First-principles data

An O atom (bonded to 1 In and 2 Zn; 3.70 Å from the defect) at an O vacancy (charge +2; the missing O was bonded to 1 Ga and 3 Zn; nearest metals Zn at 1.8 Å, Ga at 2.0 Å, Zn at 2.8 Å, Zn at 2.8 Å and In at 3.5 Å) in low-density a-InGaZnO4 (ρ = 5.24 g/cm³) was studied in HSE06 on r²SCAN geometries (remark: such values missed their lab check; a learned potential made the glass; includes a lasting rearrangement of the glass), where its oxygen-17 quadrupolar coupling C_Q equals 5.23 MHz.